First-principles data

At the r²SCAN level, In₂LaMg₂ in P4/nmm shows an imaginary dielectric function ε_2 (interband only) at 0.5 eV of 54, an imaginary dielectric function ε_2 (interband only) at 0.75 eV of 39, an imaginary dielectric function ε_2 (interband only) at 1 eV of 30, an imaginary dielectric function ε_2 (interband only) at 1.25 eV of 27, an imaginary dielectric function ε_2 (interband only) at 1.5 eV of 26 and an imaginary dielectric function ε_2 (interband only) at 2 eV of 22.
At the r²SCAN level, Mg2Pd6P in Immm shows an imaginary dielectric function ε_2 (interband only) at 3 eV of 9.2 and an imaginary dielectric function ε_2 (interband only) at 5 eV of 5.6.